DFT results

Formula & Space group & Theory & Result \\
\hline
Nb5Te4 & I4/m & DFT-r2SCAN & ρ_calc 7.52 g cm⁻³; energy above the convex hull of competing phases -2 meV per atom; cohesive energy 5.04 eV per atom; N(EF) 0.26 per eV per atom \\
In2 P4 Sn1 Zn1(110) & I4̄2m & r2SCAN+rVV10 & surface formation energy 0.90 J/m2 \\
Rh1 Si1 Ti1(012) & Pnma & DFT-r2SCAN & surface formation energy 2.32 J/m2 \\
pyrochlore indium digermanate & - & DFT-r2SCAN & net magnetization 0.00 μB/atom \\
B1 Hf5 Sn3(0001) & P6₃/mcm & DFT-r2SCAN & work function φ 3.49 eV \\
ilmenite-type CuVO₃ & R3̄ & Boltzmann equation in r2SCAN+U & relative contribution of phonon coherences to the lattice thermal conductivity at 300 K (BTE, r2SCAN+U) 15.24 %; maximum-to-minimum directional phonon thermal conductivity ratio at 300 K from r²SCAN+U 1.9; smallest eigenvalue of the κ_lat tensor (r2SCAN+U, T = 300 K) 2.20 W/mK; mode-averaged phonon linewidth normalized by frequency at 300 K in r2SCAN with a Hubbard U correction 4.7 %; κl,avg (300 K, phonon BTE, r2SCAN+U) 3.52 W/mK \\
Nb5 Rh1 Ta6 & Immm & DFT-r2SCAN & median-to-maximum ratio of the plasma frequencies along the three principal axes 0.81; flat-surface solar absorptance 33 %; visible light transmission (VLT) at 10 nm film thickness 22 %; −ε′/ε″ (633 nm) 0.34; R(633 nm) 62 %; variation of reflectance R with polarisation at 633 nm 1 points \\
rock-salt TiC & Fm-3m & DFT-r2SCAN & r2SCAN electron-phonon resistivity at 300 K in the lowest-resistivity direction 11.70 micro-ohm cm; r2SCAN electrical resistivity anisotropy ratio (max/min) 1.00; phonon contribution to the resistivity at 77 K (Ziman formula, r2SCAN meta-GGA) 0.40 micro-ohm cm; temperature coefficient of resistivity (TCR) due to electron-phonon scattering at 300 K, calculated with r2SCAN 0.557 % per K; r2SCAN Drude scattering time τ at 300 K 28.7 fs; Drude plasma frequency calculated with r2SCAN 3.82 eV \\